{"compound": "wurtzite AlN with Si on 6.25% of the cation sites and compensating vacancies on 2.08% of the cation sites", "system": "(0001) film at -2% biaxial strain, one quasi-random Al44Si3N48 cell", "method": "LDA", "remark": "not checked against measurements", "a lattice parameter [Å]": 3.018, "unit-cell parameter c [Å]": 4.994}
{"compound": "rock salt AlN with Ca on 18.8% of the cation sites and compensating vacancies on 6.25% of the N sites", "system": "stress-free, one quasi-random Al39Ca9N45 cell", "method": "LDA", "remark": "not checked against measurements", "a lattice parameter [Å]": 4.225}